Crystal; Space group; Case; Functional; Remark; Result
Lu3InO; #221; -; DFT (r2SCAN); -; "density 10.92 g/cm³; energy above competing phases 92 meV/atom; cohesive energy 5.09 eV/atom; states at Fermi level 0.64 per eV per atom"
Ti8ON4(0001) surface; #166; slab: large; RPBE; -; adsorption energy of H by RPBE -1.20 eV
AlB2-type tantalum diboride(10-11) surface; -; -; DFT (r2SCAN); -; adsorption energy of whole H2O in r2SCAN -0.78 eV
GeSiSe3; #14; -; HSE06+D3; -; volume 25.3 Å³ per atom
L21 Rh2CuSn; -; -; DFT (r2SCAN); -; magnetic moment 0.00 μB per atom
1T-titanium ditelluride; -; scheme: MBD-FI, parts: layers; HSE06+TS; -; exfoliation energy in HSE06+TS 31.0 meV/Å²
Hf4NbN5; R3m; -; DFT (r2SCAN); -; bulk modulus 285 GPa
rock-salt zinc oxide; #225; copper interstitial (Cu_i); the study of a defect (r2SCAN, against HSE06's band edges); -; "defect's formation energy in mid-gap, under the growth that favours it 2.96 eV; interstitial's formation energy in mid-gap, from its element 2.96 eV"
CaCu2Si(110) surface; #62; -; DFT (r2SCAN); on (110), O next to Ca, H to Cu; "barrier to splitting adsorbed H2O in r2SCAN 0.50 eV; transition-state energy for splitting H2O in r2SCAN -0.474 eV"
ordered In0.5Al0.5N; #26; -; DFT (r2SCAN); -; volume 12.8 Å³ per atom
Ag16Mg7CdGe8O32; I-4; (112) surface; DFT (r2SCAN); -; surface energy 0.89 J/m²
CeZr11O24; #8; -; DFT (r2SCAN); -; formation energy -3.70 eV per atom